DFT results

- orthorhombic Ga<sub>2</sub>NiCo in #63: r2SCAN Ni NQCC (absolute value) 0.737 MHz, highest-frequency Ni NQR line 0.403 MHz, EFG V<sub>zz</sub> (Ga) 0.64 ×10²¹ V/m², EFG asymmetry parameter η at the Ga site 0.80, Ga NQCC (absolute value) 2.65 MHz, highest-frequency Ga NQR line 1.46 MHz